{"formula": "ZrBiSbO6", "sg": "P-31c", "xc": "r2SCAN meta-GGA", "average Bi Bader charge [e]": 2.10, "average Zr Bader charge [e]": 2.68, "average Sb Bader charge [e]": 3.05, "average O Bader charge [e]": -1.30}
{"formula": "Hg3O2(SO4)", "sg": "P31", "expt.": "Hg3O2(SO4) (schuetteite, P3121): formation enthalpy -932.4 kJ/mol (298.15 K)", "xc": "r2SCAN meta-GGA", "ΔEf [eV atom⁻¹]": -0.9}
{"formula": "VHgCsBr6", "sg": "C2", "xc": "HSE06 hybrid DFT", "computed bandgap energy [eV]": 2.4}
{"formula": "Al2Au2AgLa", "sg": "P-3m1", "xc": "r2SCAN meta-GGA", "bandwidth of hyperbolic dispersion [eV]": 0.00, "interband ε2 averaged over 800–2500 nm": 31}
{"formula": "Ba3SbO6", "sg": "P21/c", "xc": "r2SCAN meta-GGA", "ΔEf [eV atom⁻¹]": -2.4}
{"formula": "W4SiB", "sg": "P4/mcc", "xc": "r2SCAN meta-GGA", "stiffness coefficient c11 [GPa]": 528, "stiffness coefficient c12 [GPa]": 217, "stiffness coefficient c13 [GPa]": 218, "stiffness coefficient c33 [GPa]": 506, "stiffness coefficient c44 [GPa]": 163, "stiffness coefficient c66 [GPa]": 183}
{"formula": "C14H14O4", "sg": "P21", "xc": "r²SCAN+rVV10 shifted to the HSE06 gap", "long-wavelength refractive index": 1.68, "high-frequency relative permittivity": 2.82, "real refractive index (589 nm)": 1.70, "long-wavelength birefringence": 0.151, "optical birefringence at 589 nm": 0.164, "Abbe coefficient": 40}
{"formula": "CaPa2MoO8", "sg": "Cmmm", "xc": "r2SCAN meta-GGA", "Nv at room temperature [cm^-3]": 1.3e+20, "energy separation to the next valence band of the same spin [eV]": 0.07, "energy distance to the opposite-spin VBM [eV]": 2.33}